Computed values

* a-Al2O3 with a surface OH coverage of 7.2 per nm², reaction O-[C10H23Si]* + MoO2Cl2 → O-MoOCl2(O[C10H23Si])* at a full inhibitor layer of (dimethylamino)dimethyl(octyl)silane (bound by SiMe2(nOct)(NMe2) + H* → SiC10H23* + C2H7N; 2.7 per nm²), 1.11 nm² supercell, gas pressure 10 Pa: transition-state theory on ωB97M-V//r²SCAN+rVV10 (remark: not checked against measurements; an unconfirmed saddle; one patch of a glass that a learned potential made; the slab has a lower form; with estimated vibrations) log10(k/s⁻¹) from the adsorbed state at 400 °C 1.2
* clean copper (111) surface, reaction RuO4 → RuO3* + O* at a full inhibitor layer of 1-octanethiol (bound by OctSH → C8H17S* + ½ H2; 6.1 per nm²), less one molecule per cell,, 1.48 nm² supercell, gas pressure 10 Pa: transition-state theory on rev-vdW-DF2//r²SCAN+rVV10 (remark: not checked against measurements; an unconfirmed saddle; its electronic state is in doubt; the product can fall back, so it assumes a further step that takes 1 s; with estimated vibrations) log10 of the net rate per site in s⁻¹ at 150 °C, ignoring competing reactions -7.5, log10 of the net rate per site in s⁻¹ at 250 °C, ignoring competing reactions -6.0, log10 of the net rate per site in s⁻¹ at 350 °C, ignoring competing reactions -4.9
* amorphous Si3N4 with 4.3 NH2 and 4.3 NH per nm², carrying the product of N-H* + MoO2(acac)2 → N-MoO2(acac)* + Hacac, reaction MoO2(acac)* + H2 → MoHO2* + Hacac, 2.33 nm² cell, gas at 10 Pa: transition-state theory on r²SCAN+rVV10 (remark: not checked against measurements; its edge-sharing tetrahedra may be unusually reactive; one patch of a glass that a learned potential made; the precursor's own reaction is doubtful; the reference surface relaxed to a lower form; the slab has a lower form) Arrhenius activation energy for reaction from the adsorbed state (250 °C) 1.36 eV, log10(A / s⁻¹) for the reaction from the adsorbed state at 250 °C 10.1, log10(k/s⁻¹) from the adsorbed state at 250 °C -2.9, log10 of the reverse rate constant in s⁻¹ at 250 °C 10.4, log10 of the reaction probability at 250 °C -15.6
* m-ZrO2(-111) hydroxylated with 4.5 bridging OH nm⁻², reaction O-H* + Ru(EtCp)(dmpd) → O-Ru(dmpd)* + EtCpH (Ru(EtCp)(dmpd) = (2,4-dimethylpentadienyl)(ethylcyclopentadienyl)ruthenium), simulation cell cross-section 1.33 nm²: optB88-vdW//r²SCAN+rVV10 (remark: not checked against measurements) reaction energy from the separated reactants to the adsorbed products -0.18 eV, ΔE_rxn (separated reactants → separated products) 1.46 eV, gaseous product desorption energy 1.64 eV
* a-SiO2 with a surface OH coverage of 4.1 per nm², (cyclopentadienyl)tris(dimethylamido)zirconium adsorbed on a full inhibitor layer of (dimethylamino)trimethylsilane (bound by SiMe3(NMe2) + H* → SiC3H9* + C2H7N; 2.8 per nm²), less one molecule per cell,, 1.45 nm² supercell, gas pressure 10 Pa: transition-state theory on rev-vdW-DF2//r²SCAN+rVV10 (remark: not checked against measurements; one patch of a glass that a learned potential made; the slab has a lower form; with estimated vibrations) log10 of the equilibrium fractional coverage by the intact molecule at 250 °C, ignoring reactions -9.3
* a-TiO2 (4.1 OH/nm²) bearing O-Ru(C6H6)(chd·H)* formed by O-H* + Ru(C6H6)(chd) → O-Ru(C6H6)(chd·H)*, H2 adsorbed, simulation cell cross-section 1.46 nm²: transition-state theory on rev-vdW-DF2//r²SCAN+rVV10 (remark: not checked against measurements; one patch of a glass that a learned potential made) log10 of the rate coefficient for molecular desorption in s⁻¹ at 150 °C 12.9, log10 of the rate coefficient for molecular desorption in s⁻¹ at 250 °C 12.9, log10 of the rate coefficient for molecular desorption in s⁻¹ at 350 °C 12.9, log10 of the rate coefficient for molecular desorption in s⁻¹ at 450 °C 12.9
* a-HfO2 with a surface OH coverage of 6.7 per nm², reaction O-H* + MoCp2H2 → O-MoH2(C5H5)* + CpH (MoCp2H2 = bis(cyclopentadienyl)dihydridomolybdenum), 1.19 nm² supercell, gas pressure 10 Pa: transition-state theory on rev-vdW-DF2//r²SCAN+rVV10 (remark: this method missed its lab check on sticking probabilities; one patch of a glass that a learned potential made) log10(k/s⁻¹) from the adsorbed state at 250 °C -6.0
* clean ruthenium (0001) surface, reaction [C2H3O2]* + HfCp2Me2 → Me* + [C2H3O2]Hf(C5H5)2Me* (HfCp2Me2 = bis(cyclopentadienyl)dimethylhafnium) at a full inhibitor layer of acetic acid (bound by AcOH → C2H3O2* + ½ H2; 7.6 per nm²), less one molecule per cell,, 1.57 nm² supercell, gas pressure 10 Pa: transition-state theory on r²SCAN+rVV10 (remark: not checked against measurements; an unconfirmed saddle; with estimated vibrations) Arrhenius activation energy for reaction from the adsorbed state (250 °C) 1.75 eV, log10(A / s⁻¹) for the reaction from the adsorbed state at 250 °C 10.6, log10(k/s⁻¹) from the adsorbed state at 250 °C -6.3, log10 of the reaction probability at 250 °C -20.4
* clean rhodium (111) surface, MoCl5 adsorbed on a full inhibitor layer of (dimethylamino)trimethylsilane (bound by SiMe3(NMe2) → SiC5H14N* + ½ H2; 2.0 per nm²), less one molecule per cell,, simulation cell cross-section 0.99 nm²: r²SCAN+rVV10 (remark: r2SCAN+rVV10's magnetism here may be an artefact) shortest distance from the molecule's Cl to the surface's Rh 2.35 Å, shortest distance from the molecule's Mo to the surface's Rh 2.43 Å, height of the precursor Mo atom above the topmost heavy atom of the undisturbed layer -2.7 Å, Q_Bader(adsorbate) -0.95 e
* clean tungsten (110) surface, reaction [C4H9S]* + SiH(NMe2)3 → NMe2* + [C4H9S]SiH(NMe2)2 (SiH(NMe2)3 = tris(dimethylamino)silane) at a full inhibitor layer of butanethiol (bound by BuSH → C4H9S* + ½ H2; 6.1 per nm²), 1.48 nm² supercell, gas pressure 10 Pa: transition-state theory on rev-vdW-DF2//r²SCAN+rVV10 (remark: not checked against measurements; from a constrained structure, not a true saddle; the final products' energy is unknown; with estimated vibrations) log10 of the net rate per site in s⁻¹ at 150 °C, ignoring competing reactions -119.2, log10 of the net rate per site in s⁻¹ at 250 °C, ignoring competing reactions -97.2, log10 of the net rate per site in s⁻¹ at 350 °C, ignoring competing reactions -82.2
* clean cobalt (0001) surface, bis(cyclopentadienyl)cobalt adsorbed on a full inhibitor layer of acetic acid (bound by AcOH → C2H3O2* + ½ H2; 6.8 per nm²), less one molecule per cell,, simulation cell cross-section 1.47 nm²: transition-state theory on rev-vdW-DF2//r²SCAN+rVV10 (remark: not checked against measurements; its electronic state is in doubt; the inhibitors move aside, over an unknown barrier; with estimated vibrations) Arrhenius E_a for molecular desorption at 250 °C 0.58 eV, log10 of the rate coefficient for molecular desorption in s⁻¹ at 150 °C 9.5, log10 of the rate coefficient for molecular desorption in s⁻¹ at 250 °C 10.8, log10 of the rate coefficient for molecular desorption in s⁻¹ at 350 °C 11.7
* uncovered Ru(0001) vs. NH2/NH-terminated amorphous Si3N4 (4.3 and 4.3 per nm² respectively), initial uptake of tris(acetylacetonato)rhodium with no inhibitor, at 10 Pa precursor: transition-state theory on rev-vdW-DF2//r²SCAN+rVV10 (no better than guessing on published processes) (remark: this method missed its lab check on sticking probabilities; first steps on ideal surfaces, not a film's selectivity; one patch of a glass that a learned potential made; the slab has a lower form; this approach missed its lab check on selectivity; uptake on Ru(0001) may be too high; uptake on Si3N4 may be too low) log10 of the uptake selectivity for Ru(0001) over Si3N4 (ratio of rates) at 150 °C 15.8, log10 of the uptake selectivity for Ru(0001) over Si3N4 (ratio of rates) at 250 °C 14.1, log10 of the uptake selectivity for Ru(0001) over Si3N4 (ratio of rates) at 350 °C 13.0
* clean tantalum (110) surface, full inhibitor layer of aniline (bound by aniline → C6H6N* + ½ H2), lateral cell area 1.23 nm², 2.4 molecules per square nanometre: r²SCAN+rVV10 (remark: this method missed its lab check on layers' densities and losses) average reaction energy per molecule -3.74 eV
* a-MoO3 with 4.1 OH/nm² (Mo native oxide model), reaction C4H10O3P* + H2 → BuPO3H2 + H* at a full inhibitor layer of butylphosphonic acid (bound by BuPO3H2 + OH* → PC4H10O3* + H2O; 3.4 per nm²), simulation cell cross-section 1.46 nm²: ωB97M-V//r²SCAN+rVV10 (remark: r2SCAN+rVV10 missed its lab check on layers' densities and losses; from a constrained structure, not a true saddle; one patch of a glass that a learned potential made; the reference surface relaxed to a lower form) transition-state energy relative to the adsorbed state 1.74 eV, TS energy relative to separated reactants 1.65 eV
* pristine (100) surface of TiN, reaction C2H5S* → C2H5* + S* at a full inhibitor layer of diethyl sulfide (bound by Et2S → C2H5S* + C2H5*; 2.2 per nm²), simulation cell cross-section 1.78 nm²: RPBE//r²SCAN+rVV10 (remark: r2SCAN+rVV10 missed its lab check on layers' densities and losses; the products may lie far above their lowest places; the reference surface relaxed to a lower form) ΔE_rxn (adsorbed products) 0.94 eV
* a-InGaZnO4 with a surface OH coverage of 6.9 per nm², reaction Hf(MeCp)2Me(OMe) → Hf(MeCp)2(OMe)* + Me* (with one of the surface's OH pulled off it and onto the Hf in the product's settled form, so that the unit has no bond to the surface; Hf(MeCp)2Me(OMe) = methoxo(methyl)bis(methylcyclopentadienyl)hafnium), simulation cell cross-section 1.16 nm²: HSE06-D3(BJ)//r²SCAN+rVV10 (remark: r2SCAN+rVV10 missed its lab check on barriers; one patch of a glass that a learned potential made; the slab has a lower form) transition-state energy relative to the adsorbed state 0.64 eV, TS energy relative to separated reactants -1.02 eV